First-principles data

polar orthorhombic (Pca21) HfO2 with In on 6.25% of the cation sites and compensating vacancies on 1.56% of the O sites (stress-free, one quasi-random Hf30In2O63 cell, single domain, axis 1 the long one and 3 along the polarization as counted from fluorite) was studied in DFT-LDA (remark: not checked against measurements), where its elastic stiffness C44 equals 89 GPa, its elastic stiffness C55 equals 91 GPa and its elastic stiffness C66 equals 127 GPa. polar orthorhombic ZrO₂ (space group 29) with cation-site Y at 6.25% and compensating O vacancies on 1.56% of the O sublattice (one Zr₃₀Y₂O₆₃ quasi-random supercell as a single-domain (001) film, equibiaxial strain of +1%, Voigt axes set with 1 on the long axis and 3 on the polarization vector counted from the fluorite structure) was studied in DFT-LDA (remark: not checked against measurements), where its elastic stiffness C44 equals 79 GPa, its elastic stiffness C55 equals 76 GPa and its elastic stiffness C66 equals 107 GPa. polar orthorhombic Hf₀.₅Zr₀.₅O₂ (space group 29) with cation-site Sc at 12.5% and compensating O vacancies on 3.12% of the O sublattice (one Hf₁₄Zr₁₄Sc₄O₆₂ quasi-random supercell as a single-domain (111) film, equibiaxial strain of 0%, Voigt axes set with 1 on the long axis and 3 on the polarization vector counted from the fluorite structure) was studied in r²SCAN+rVV10 (remark: not checked against measurements), where its elastic stiffness C44 equals 66 GPa, its elastic stiffness C55 equals 58 GPa and its elastic stiffness C66 equals 89 GPa. polar orthorhombic (Pca21) Hf0.5Zr0.5O2 with In on 12.5% of the cation sites and Ta on 12.5% of the cation sites (stress-free, one quasi-random Hf12Zr12In4Ta4O64 cell, single domain, axis 1 the long one and 3 along the polarization as counted from fluorite) was studied in HSE06 hybrid DFT (remark: not checked against measurements), where its elastic stiffness C44 equals 89 GPa, its elastic stiffness C55 equals 73 GPa and its elastic stiffness C66 equals 116 GPa. Within DFT (PBEsol), polar orthorhombic ZrO₂ (space group 29) with cation-site Tm at 12.5% and compensating O vacancies on 3.12% of the O sublattice (zero stress, single Zr₂₈Tm₄O₆₂ SQS, single domain, axis 1 ∥ long axis, axis 3 ∥ P (fluorite reference)) (remark: not checked against measurements) is found to have an elastic stiffness C44 of 46 GPa, an elastic stiffness C55 of 59 GPa and an elastic stiffness C66 of 89 GPa. Within r²SCAN+rVV10, polar orthorhombic ZrO₂ (space group 29) with cation-site La at 6.25% and compensating O vacancies on 1.56% of the O sublattice (one Zr₃₀La₂O₆₃ quasi-random supercell as a single-domain (111) film, equibiaxial strain of +2%, Voigt axes set with 1 on the long axis and 3 on the polarization vector counted from the fluorite structure) (remark: not checked against measurements) is found to have an elastic stiffness C44 of 73 GPa, an elastic stiffness C55 of 55 GPa and an elastic stiffness C66 of 86 GPa. Within r2SCAN meta-GGA, polar orthorhombic (Pca21) ZrO2 with Lu on 12.5% of the cation sites and Nb on 12.5% of the cation sites (stress-free, one quasi-random Zr24Lu4Nb4O64 cell, single domain, axis 1 the long one and 3 along the polarization as counted from fluorite) (remark: not checked against measurements) is found to have an elastic stiffness C44 of 81 GPa, an elastic stiffness C55 of 74 GPa and an elastic stiffness C66 of 113 GPa. polar orthorhombic (Pca21) Hf₀.₅Zr₀.₅O₂ with Ti on 6.25% of the cation sites (one Hf₁₅Zr₁₅Ti₂O₆₄ quasi-random supercell as a single-domain (001) film, equibiaxial strain of +3%, Voigt axes set with 1 on the long axis and 3 on the polarization vector counted from the fluorite structure) was studied in DFT (PBEsol) (remark: not checked against measurements), where its elastic stiffness C44 equals 74 GPa, its elastic stiffness C55 equals 17 GPa and its elastic stiffness C66 equals 74 GPa. polar orthorhombic HfO₂ (space group 29) with cation-site Nd at 6.25% and compensating O vacancies on 1.56% of the O sublattice (one Hf₃₀Nd₂O₆₃ quasi-random supercell as a single-domain (001) film, equibiaxial strain of -2%, Voigt axes set with 1 on the long axis and 3 on the polarization vector counted from the fluorite structure) was studied in DFT-LDA (remark: not checked against measurements), where its elastic stiffness C44 equals 92 GPa, its elastic stiffness C55 equals 96 GPa and its elastic stiffness C66 equals 138 GPa. ZrO₂ in the polar orthorhombic phase (space group Pca2_1, No. 29) with uncompensated V_O on 1.56% of O sites (monodomain (001) film under -2% biaxial epitaxial strain, Zr₃₂O₆₃ cell, long axis along 1, polarization (relative to fluorite) along 3) was studied in DFT-LDA (remark: not checked against measurements), where its elastic stiffness C44 equals 89 GPa, its elastic stiffness C55 equals 103 GPa and its elastic stiffness C66 equals 148 GPa. polar orthorhombic (Pca21) Hf0.5Zr0.5O2 with N on 3.12% of the anion sites and compensating vacancies on 1.56% of the O sites ((001) film at +2% biaxial strain, one quasi-random Hf16Zr16O61N2 cell, single domain, axis 1 the long one and 3 along the polarization as counted from fluorite) was studied in DFT (PBEsol) (remark: not checked against measurements), where its elastic stiffness C44 equals 78 GPa, its elastic stiffness C55 equals 69 GPa and its elastic stiffness C66 equals 97 GPa. polar orthorhombic (Pca21) ZrO2 with Y on 12.5% of the cation sites and W on 6.25% of the cation sites (stress-free, one quasi-random Zr26Y4W2O64 cell, single domain, axis 1 the long one and 3 along the polarization as counted from fluorite) was studied in DFT (PBEsol) (remark: not checked against measurements), where its elastic stiffness C44 equals 76 GPa, its elastic stiffness C55 equals 70 GPa and its elastic stiffness C66 equals 101 GPa. polar orthorhombic (Pca21) HfO2 with Ti on 6.25% of the cation sites ((111) film at +1% biaxial strain, one quasi-random Hf30Ti2O64 cell, single domain, axis 1 the long one and 3 along the polarization as counted from fluorite) was studied in DFT-LDA (remark: not checked against measurements), where its elastic stiffness C44 equals 91 GPa, its elastic stiffness C55 equals 87 GPa and its elastic stiffness C66 equals 134 GPa. polar orthorhombic HfO₂ (space group 29) with cation-site Ba at 3.12% and compensating O vacancies on 1.56% of the O sublattice (one Hf₃₁BaO₆₃ quasi-random supercell as a single-domain (001) film, equibiaxial strain of +1%, Voigt axes set with 1 on the long axis and 3 on the polarization vector counted from the fluorite structure) was studied in DFT (PBEsol) (remark: not checked against measurements), where its elastic stiffness C44 equals 85 GPa, its elastic stiffness C55 equals 77 GPa and its elastic stiffness C66 equals 109 GPa. polar orthorhombic (Pca21) ZrO2 with Gd on 6.25% of the cation sites and compensating vacancies on 1.56% of the O sites ((001) film at 0% biaxial strain, one quasi-random Zr30Gd2O63 cell, single domain, axis 1 the long one and 3 along the polarization as counted from fluorite) was studied in r²SCAN+rVV10 (remark: not checked against measurements), where its elastic stiffness C44 equals 75 GPa, its elastic stiffness C55 equals 77 GPa and its elastic stiffness C66 equals 110 GPa. Within r²SCAN+rVV10, Ga,Sc-codoped polar orthorhombic (Pca2_1) ZrO₂ with Ga on 3.12% and Sc on 3.12% of the cation sites and compensating vacancies on 1.56% of the O sites (zero stress, single Zr₃₀GaScO₆₃ SQS, single domain, axis 1 ∥ long axis, axis 3 ∥ P (fluorite reference)) (remark: not checked against measurements) is found to have an elastic stiffness C44 of 75 GPa, an elastic stiffness C55 of 73 GPa and an elastic stiffness C66 of 110 GPa.